First-principles data

According to GGA-PBEsol, monoclinic CdGa₂Se₂Te₂ (C2) (remark: doubtful) has a mean high-frequency relative permittivity of 9.268 and a n_avg (long-wavelength limit, mean over directions) of 3.044.
At the r2SCAN meta-GGA level, tetragonal Cu₃In (I4/mmm) (in the Cu₃Al lattice) shows a minimum optical phonon frequency ω_min at the Γ point (imaginary modes negative) of 132.3 cm^-1.
At the r2SCAN meta-GGA level, tetragonal BSi₂As (I-42d) (remark: doubtful: the gap is so narrow that the bands may be inverted) shows a harmonic average of the effective mass of holes over crystal directions of 0.254 m₀.
At the PET-MAD-S 1.6 (machine-learned potential) level, KNaSe6At2 (R3) shows a bulk elastic modulus of 8 GPa.